First-principles data

crystal & space group & case & functional & remark & result \\
\hline
Sr$_{2}$HfZrO$_{6}$ & I4/m & -1.5% biaxial strain in the (001) plane & DFT-PBE & doubtful & directionally averaged hole effective mass (harmonic mean) 1.357 m_e \\
rubidium hydroxide & P2$_{1}$/m & +1.5% biaxial strain in the (010) plane & DFT-r2SCAN & - & directionally averaged hole effective mass (harmonic mean) 2.041 m_e \\
defect chalcopyrite CdAl$_{2}$Te$_{4}$ & - & +1.5% biaxial strain in the (001) plane & RPBE+D3 & - & directionally averaged hole effective mass (harmonic mean) 0.306 m_e \\
Mg$_{8}$S$_{4}$Se$_{3}$Te & P3m1 & +1.5% biaxial strain in the (0001) plane & DFT-PBE & - & directionally averaged hole effective mass (harmonic mean) 0.497 m_e; energy difference ΔE with respect to the unstrained lattice 3.058 meV atom⁻¹; average in-plane stress (σ$_{xx}$ + σ$_{yy}$)/2 (tensile > 0) 1.265 GPa \\
LaBi$_{2}$O$_{4}$Cl & P4/mmm & on the lattice of YBi2O4Cl & PBE+U & doubtful & directionally averaged hole effective mass (harmonic mean) 0.957 m_e \\
Cd$_{2}$MgS$_{3}$ & P3m1 & +2.4% biaxial strain in the (0001) plane & GLLB-SC & - & directionally averaged hole effective mass (harmonic mean) 0.499 m_e \\
InAlPCl & R3m & - & r2SCAN+D3(BJ) & doubtful & directionally averaged hole effective mass (harmonic mean) 0.412 m_e \\
cubic double perovskite BYNO & - & -2% biaxial strain in the (111) plane & DFT-PBEsol & doubtful & directionally averaged hole effective mass (harmonic mean) 1.427 m_e \\
In2Al3As5 & R3m & - & DFT-PBE & - & directionally averaged hole effective mass (harmonic mean) 0.102 m_e \\
SrPbTi$_{2}$O$_{6}$ & Pmm2 & +2.4% uniaxial strain along [010] & DFT-PBE & doubtful & directionally averaged hole effective mass (harmonic mean) 1.465 m_e \\
YLuSi$_{2}$O$_{7}$ & C2/m & - & DFT-PBE & doubtful & directionally averaged hole effective mass (harmonic mean) 2.671 m_e \\
Ga5P2As3 & Imm2 & - & DFT-PBEsol & - & directionally averaged hole effective mass (harmonic mean) 0.143 m_e \\